First-principles data

Q: What does DD-PBE0 on HSE06 geometries give for Zn on Si's site in Si2N2O (Cmc21) (charge +1, spin 3/2, about C1 symmetry, nucleus: N with 2 Si at 1.74 to 1.75 Å and 1 Zn at 1.92 Å, 3.02 Å from the atom with the most spin) (remark: not fully relaxed)?
A: The ¹⁴N Fermi contact hyperfine constant is 9.22 MHz, the b(¹⁴N) in A∥ = a + 2b is 12.9 MHz, the ¹⁴N nuclear quadrupole coupling constant is 5.09 MHz and the spin density integrated over the atom's Voronoi cell is 0.827 electrons.

Task: estimate the r2SCAN on HSE06 geometries result for the O vacancy next to a N-on-O substitution in monoclinic HZO (Pc) (polar orthorhombic phase, Hf and Zr in alternate (001) planes, charge 0, spin 1/2, on the O site with 1 Hf and 2 Zr at a mean 2.11 Å and the O site with 2 Hf and 2 Zr at a mean 2.19 Å, about C1 symmetry, nucleus: N with 2 Zr at 2.07 to 2.23 Å and 2 Hf at 2.13 to 2.15 Å, part of the defect, 4.47 Å from the atom with the most spin) (remark: in a test radical the isotropic part was over 25% off the all-electron value).
Answer: ¹⁴N Fermi contact hyperfine constant 4.72 MHz and b(¹⁴N) in A∥ = a + 2b 1.93 MHz

Task: estimate the PBEsol on HSE06 geometries result for a Ti-on-Ga substitution in α-gallium nitride (charge 0, spin 1/2, about Cs symmetry, nucleus: N with 3 Ga at 1.93 to 1.94 Å and 1 Ti at 2.01 Å, 2.01 Å from the atom with the most spin, mean of 2 alike).
Answer: ¹⁴N Fermi contact hyperfine constant 0.35 MHz, b(¹⁴N) in A∥ = a + 2b 0.40 MHz, ¹⁴N nuclear quadrupole coupling constant -1.43 MHz and spin density integrated over the atom's Voronoi cell 0.010 electrons

Task: estimate the PBEsol on HSE06 geometries result for a B interstitial in cubic boron nitride (F4̄3m) (charge +2, spin 1/2, about C3v symmetry, nucleus: N with 5 B at 1.48 to 1.71 Å, 1.48 Å from the atom with the most spin, mean of 3 alike) (remark: this charge is never the stable one).
Answer: ¹⁴N Fermi contact hyperfine constant 6.13 MHz, b(¹⁴N) in A∥ = a + 2b 2.37 MHz, ¹⁴N nuclear quadrupole coupling constant -1.03 MHz and spin density integrated over the atom's Voronoi cell 0.042 electrons

Q: What does r2SCAN on HSE06 geometries give for a Fe-on-Si substitution in beta-silicon nitride (charge 0, spin 2, about Cs symmetry, nucleus: N with 2 Si at 1.73 to 1.74 Å and 1 Fe at 1.81 Å, 1.81 Å from the atom with the most spin) (remark: the ground state is unsure; in a test radical the isotropic part was over 25% off the all-electron value)?
A: The ¹⁴N Fermi contact hyperfine constant is 0.15 MHz and the b(¹⁴N) in A∥ = a + 2b is -1.86 MHz.

Q: What does PBEsol on HSE06 geometries give for a P-on-Al substitution in wurtzite aluminum nitride (P6₃mc) (charge -3, spin 1/2, about C1 symmetry, nucleus: N with 3 Al at 1.79 to 1.80 Å, 2.65 Å from the atom with the most spin) (remark: this charge is never the stable one)?
A: The ¹⁴N Fermi contact hyperfine constant is 28.9 MHz, the b(¹⁴N) in A∥ = a + 2b is 6.56 MHz, the ¹⁴N nuclear quadrupole coupling constant is 0.17 MHz and the spin density integrated over the atom's Voronoi cell is 0.142 electrons.

Q: What does HSE06 give for a N-on-O substitution next to a C-on-O substitution in baddeleyite-type hafnia (charge 0, spin 1/2, on the O site with 4 Hf at a mean 2.20 Å and the O site with 3 Hf at a mean 2.08 Å, about C1 symmetry, nucleus: N with 1 C at 1.46 Å and 4 Hf at 2.09 to 2.55 Å, part of the defect, 1.46 Å from the atom with the most spin) (remark: this charge is never the stable one)?
A: The ¹⁴N Fermi contact hyperfine constant is 3.10 MHz, the b(¹⁴N) in A∥ = a + 2b is 7.69 MHz, the ¹⁴N nuclear quadrupole coupling constant is 2.67 MHz, the EFG asymmetry (Vxx − Vyy)/Vzz is 0.61, the spin density integrated over the atom's Voronoi cell is 0.156 electrons and the site-projected net spin of s character (PAW sphere) is 0.003 electrons.

Task: estimate the PBEsol on HSE06 geometries result for Al on Si's site next to N on Si's site in diamond cubic Si (Fd-3m) (charge -1, spin 1/2, about Cs symmetry, nucleus: N with 2 Si at 1.79 Å and 1 Al at 1.95 Å, part of the defect, 3.03 Å from the atom with the most spin).
Answer: ¹⁴N Fermi contact hyperfine constant 37.8 MHz, b(¹⁴N) in A∥ = a + 2b 1.93 MHz, ¹⁴N nuclear quadrupole coupling constant -1.68 MHz and spin density integrated over the atom's Voronoi cell 0.070 electrons

Task: estimate the PBEsol on HSE06 geometries result for N on O's site next to Sn on Ga's site in InGaZnO4 (P2/m) (Ga and Zn ordered in rows, charge +1, spin 1/2, on the O site with 2 Ga and 2 Zn at a mean 2.03 Å, about C1 symmetry, nucleus: N with 1 Ga at 1.92 Å, 1 Zn at 1.98 Å and 1 Sn at 2.03 Å, part of the defect and with the most spin).
Answer: ¹⁴N Fermi contact hyperfine constant 21.5 MHz, b(¹⁴N) in A∥ = a + 2b 32.0 MHz, ¹⁴N nuclear quadrupole coupling constant 3.01 MHz and spin density integrated over the atom's Voronoi cell 0.687 electrons

Task: estimate the PBEsol on HSE06 geometries result for a N-on-O substitution in low quartz (silica) (charge +1, spin 1, about C1 symmetry, nucleus: N with 2 Si at 1.80 to 1.81 Å, part of the defect and with the most spin) (remark: HSE06, which gave the structure, may spread the hole too far).
Answer: ¹⁴N Fermi contact hyperfine constant 19.8 MHz, b(¹⁴N) in A∥ = a + 2b -19.2 MHz, ¹⁴N nuclear quadrupole coupling constant -3.64 MHz and spin density integrated over the atom's Voronoi cell 1.576 electrons

Task: estimate the PBEsol on HSE06 geometries result for N on O's site in monoclinic ZrO2 (P21/c) (charge +2, spin 1/2, on the O site with 3 Zr at a mean 2.09 Å, about C1 symmetry, nucleus: N with 1 O at 1.38 Å and 2 Zr at 2.15 to 2.26 Å, part of the defect and with the most spin).
Answer: ¹⁴N Fermi contact hyperfine constant 20.9 MHz, b(¹⁴N) in A∥ = a + 2b 35.2 MHz, ¹⁴N nuclear quadrupole coupling constant -6.34 MHz and spin density integrated over the atom's Voronoi cell 0.696 electrons